formula	space group	method	remark	result
PdRuF6	R-3, #148	r2SCAN	-	elastic tensor component C15 -6.4 GPa
(H3O)HSO4	P2_1/c, #14	r2SCAN+rVV10	-	elastic tensor component C11 30.5 GPa; elastic tensor component C12 8.5 GPa; elastic tensor component C13 15.0 GPa; elastic tensor component C22 54.1 GPa; elastic tensor component C23 27.8 GPa; elastic tensor component C33 40.2 GPa
Fe4Ni7Rh	P-1, #2	r2SCAN	-	elastic tensor component C45 6.2 GPa; elastic tensor component C46 -1.6 GPa; elastic tensor component C56 19.0 GPa
ordered SnSe0.5S0.5	Pmc2_1, #26	r2SCAN+rVV10	-	elastic tensor component C11 80.2 GPa; elastic tensor component C12 32.6 GPa; elastic tensor component C13 14.8 GPa; elastic tensor component C22 35.7 GPa; elastic tensor component C23 18.0 GPa; elastic tensor component C33 55.4 GPa
Sc2Ni3Rh3	Pmmm, #47	r2SCAN	-	elastic tensor component C44 103 GPa; elastic tensor component C55 97.4 GPa; elastic tensor component C66 110 GPa
Sr2ScHfAs4	P2/m, #10	r2SCAN+rVV10	-	elastic tensor component C44 53.5 GPa; elastic tensor component C55 53.0 GPa; elastic tensor component C66 39.6 GPa; elastic tensor component C15 -22.6 GPa; elastic tensor component C25 23.2 GPa; elastic tensor component C35 -0.3 GPa
Ca2Pd3Ga2	C2/m, #12	r2SCAN	-	elastic tensor component C11 102 GPa; elastic tensor component C12 57.2 GPa; elastic tensor component C13 33.2 GPa; elastic tensor component C22 98.3 GPa; elastic tensor component C23 67.6 GPa; elastic tensor component C33 143 GPa
C7H8CuIN2O	P-1, #2	r2SCAN+rVV10	-	elastic tensor component C44 6.6 GPa; elastic tensor component C55 4.9 GPa; elastic tensor component C66 8.2 GPa; elastic tensor component C14 1.6 GPa; elastic tensor component C15 -1.9 GPa; elastic tensor component C16 -3.7 GPa
Dy2O3	R-3c, #167	r2SCAN	-	elastic tensor component C11 281 GPa; elastic tensor component C12 142 GPa; elastic tensor component C13 100 GPa; elastic tensor component C33 184 GPa; elastic tensor component C44 68.8 GPa; elastic tensor component C14 7.5 GPa
AgCu2GaTe4	I-42m	r2SCAN+rVV10	-	elastic tensor component C11 64.0 GPa; elastic tensor component C12 57.5 GPa; elastic tensor component C13 52.0 GPa; elastic tensor component C33 65.7 GPa; elastic tensor component C44 12.9 GPa; elastic tensor component C66 22.0 GPa
Mo2Ir3B5	Imm2, #44	r2SCAN	-	elastic tensor component C11 582 GPa; elastic tensor component C12 157 GPa; elastic tensor component C13 152 GPa; elastic tensor component C22 664 GPa; elastic tensor component C23 218 GPa; elastic tensor component C33 518 GPa
Ru	R-3m, #166	r2SCAN	-	elastic tensor component C11 617 GPa; elastic tensor component C12 200 GPa; elastic tensor component C13 177 GPa; elastic tensor component C33 688 GPa; elastic tensor component C44 173 GPa; elastic tensor component C14 25.0 GPa
BaPdZn	P-6m2, #187	r2SCAN	-	elastic tensor component C11 79.9 GPa; elastic tensor component C12 49.3 GPa; elastic tensor component C13 30.7 GPa; elastic tensor component C33 60.3 GPa; elastic tensor component C44 22.0 GPa
YAuGeTe3	P2_1/m, #11	r2SCAN+rVV10	elastically unstable	elastic tensor component C11 43.5 GPa; elastic tensor component C12 10.8 GPa; elastic tensor component C13 16.8 GPa; elastic tensor component C22 72.0 GPa; elastic tensor component C23 17.4 GPa; elastic tensor component C33 54.6 GPa
Co4BP3	Pm, #6	r2SCAN	-	elastic tensor component C46 7.2 GPa
CaAl2Si2O8	P-1, #2	r2SCAN	-	elastic tensor component C45 3.7 GPa; elastic tensor component C46 0.8 GPa; elastic tensor component C56 2.1 GPa
PtCu6Zn2	C2/m, #12	r2SCAN	-	elastic tensor component C44 80.3 GPa; elastic tensor component C55 47.0 GPa; elastic tensor component C66 74.0 GPa; elastic tensor component C15 28.6 GPa; elastic tensor component C25 5.4 GPa; elastic tensor component C35 -37.6 GPa
Y2RuZn4	P4/nmm, #129	r2SCAN	-	elastic tensor component C11 174 GPa; elastic tensor component C12 65.7 GPa; elastic tensor component C13 63.8 GPa; elastic tensor component C33 155 GPa; elastic tensor component C44 48.6 GPa; elastic tensor component C66 74.2 GPa
PbAlO(BO3)	Pnma, #62	r2SCAN	-	elastic tensor component C11 87.7 GPa; elastic tensor component C12 38.0 GPa; elastic tensor component C13 84.5 GPa; elastic tensor component C22 242 GPa; elastic tensor component C23 70.9 GPa; elastic tensor component C33 151 GPa
Mg5Ag2Ga2	C2/m, #12	r2SCAN	-	elastic tensor component C46 5.3 GPa
Y3ScGe2C	Immm	r2SCAN	-	elastic tensor component C44 51.7 GPa; elastic tensor component C55 46.8 GPa; elastic tensor component C66 61.8 GPa
1T'-WTe2	P2_1/m, #11	r2SCAN+rVV10	-	elastic tensor component C46 -0.8 GPa
K2BeO2	P2_1/c, #14	r2SCAN	-	elastic tensor component C46 -5.4 GPa
double perovskite La2CoPtO6	-	r2SCAN+U	-	elastic tensor component C44 70.5 GPa; elastic tensor component C55 53.6 GPa; elastic tensor component C66 61.2 GPa; elastic tensor component C15 8.5 GPa; elastic tensor component C25 4.1 GPa; elastic tensor component C35 -9.2 GPa